Computed values

With r2SCAN+U, we obtain for cubic rubidium lithium iron fluoride Rb3Li3Fe2F12 (space group Ia-3d, #230) a density of 3.52 g/cm³ and an energy above competing phases of 52 meV/atom. With DFT-r2SCAN, we obtain for orthorhombic SrGdO2F (space group Pnma, #62) (remark: the magnetic order is undecided) a net magnetic moment of 0.00 μB per atom. With DFT-r2SCAN, we obtain for Hf3O5F2 (space group P-1) a mean surface energy of the equilibrium shape of 0.90 J/m², a share of the equilibrium shape on its main form of face of 30 %, a flatness of the equilibrium shape of 1.18, an elongation of the equilibrium shape of 1.04, a sphericity of the equilibrium shape of 0.90 and a formation energy of a 5 nm particle of -3.736 eV per atom. Calculations on triclinic lead manganese oxide PbMn2O5 (space group P-1, #2) with r2SCAN+U+rVV10 yield a bulk modulus of 84 GPa.